First-principles data

crystal & space group & system & method & result \\
\hline
Pd$_{2}$NiZn & Fm$\bar{3}$m & substitutional platinum on the palladium site, 1 in 16 & PET-OMat-S (machine-learned potential) & ΔE$_{sub}$ -0.06 eV \\
Sr2RhPt3Si4 & P-4m2 & neutral Pt interstitial, 30-atom cell & r2SCAN+SOC & N(E) within ~0.4 eV of E$_{F}$ 0.428 states/eV per atom \\
CsHS & I4/m & (101) facet, 12.0 Å film & r²SCAN & surface energy σ 0.19 J m⁻² \\
Ga5Al3N7P & Cm & - & DD-PBE0 & calculated max. energy gap near E$_{F}$ 1.204 eV; calculated E$_{LUMO}$ − E$_{HOMO}$ 1.204 eV \\